DFT results

Crystal  Symmetry  Case  Method  Result
Ag2MgSnS4  I-42m  -  LDA  theoretical energy band gap 0.42 eV
In2BSbAs2  Imm2  under uniaxial strain of +1% in the [100] direction  HSE06  average DOS within approximately ±0.2 eV of the Fermi level 0.043 states/eV per atom